DFT results

compound, symmetry, method, net magnetic moment μ [μB/atom]
rhombohedral C20CuHf8S16Ti24, "R3m, No. 160", r²SCAN, 0.0